Simulation summary

With Boltzmann transport at a constant relaxation time (r²SCAN's bands fitted to HSE06's, with spin-orbit coupling), we obtain for SnBi4Te7 [P-3m1, no. 164] (temperature: 600, bands: hse06, doping: 20) a Seebeck coefficient with 10²⁰ electrons per cm³ at 600 K from the bands alone of -127 μV/K, a conductivity mass with 10²⁰ electrons per cm³ at 600 K of 0.29 mₑ, a complexity factor with 10²⁰ electrons per cm³ at 600 K of 3.0, a peak power factor with electrons at 600 K for 10 fs of 16.5 μW/(cm K²), a peak power factor with electrons at 600 K for 10 fs along the best axis of 22.8 μW/(cm K²) and a ratio of the best axis's peak power factor with electrons at 600 K to the worst axis's at that doping of 6.0.

With Boltzmann transport at a constant relaxation time (r²SCAN's bands fitted to HSE06's, with spin-orbit coupling), we obtain for Ag2ZnGeTe4 [I-4] (temperature: 600, bands: hse06, doping: 20) a Seebeck coefficient with 10²⁰ electrons per cm³ at 600 K from the bands alone of -136 μV/K, a conductivity mass with 10²⁰ electrons per cm³ at 600 K of 0.38 mₑ, a complexity factor with 10²⁰ electrons per cm³ at 600 K of 1.8, a peak power factor with electrons at 600 K for 10 fs of 13.7 μW/(cm K²), a peak power factor with electrons at 600 K for 10 fs along the best axis of 17.5 μW/(cm K²) and a ratio of the best axis's peak power factor with electrons at 600 K to the worst axis's at that doping of 3.8.

Calculations on ordered Bi2Te1.5S1.5 [R3m, no. 160] (temperature: 600, bands: hse06, doping: 20) with Boltzmann transport at a constant relaxation time (r²SCAN's bands fitted to HSE06's, with spin-orbit coupling) yield a Seebeck coefficient with 10²⁰ electrons per cm³ at 600 K from the bands alone of -80 μV/K, a conductivity mass with 10²⁰ electrons per cm³ at 600 K of 0.60 mₑ, a complexity factor with 10²⁰ electrons per cm³ at 600 K of 0.4, a peak power factor with electrons at 600 K for 10 fs of 2.9 μW/(cm K²), a peak power factor with electrons at 600 K for 10 fs along the best axis of 4.7 μW/(cm K²) and a ratio of the best axis's peak power factor with electrons at 600 K to the worst axis's at that doping of 47.9.